Simulation summary

Within r²SCAN+rVV10, the reaction O-H* + Fe(iPr-amd)2 → O-Fe(iPr-amd)* + HiPr-amd (first ligand exchange; iPr-amd = N,N'-diisopropylacetamidinato) on hydroxylated α-cristobalite SiO₂(101) with 4.9 single silanols per nm² (1.63 nm² supercell) is found to have a H-N distance at the transition state (a bond that the reaction forms) of 1.65 Å, a Fe-O distance at the transition state (a bond that the reaction forms) of 2.61 Å, a O-H distance at the transition state (a bond that the reaction breaks) of 1.01 Å, a Fe-N distance at the transition state (a bond that the reaction breaks, shorter of two) of 2.00 Å, a Fe-N distance at the transition state (a bond that the reaction breaks, longer of two) of 2.37 Å and a lower bound on the transition state's imaginary frequency of 102 cm-1.